Computed values

r2SCAN gives Si3N4 [P63/m] (β-Si3N4-type structure, in tension along [0001], other stresses relaxed) (remark: this method missed its lab check) an ideal tensile strength σ_ideal at the first Cauchy stress maximum of 58.8 GPa and a σ_ideal/E of 0.110.
PBEsol predicts that C [Fd-3m, #227] ([210] tensile deformation with full transverse and shear relaxation) (remark: the same calculation in r2SCAN missed its lab check; in r2SCAN an instability sets in before the peak) has an ideal tensile strength σ_ideal at the first Cauchy stress maximum of 130.1 GPa.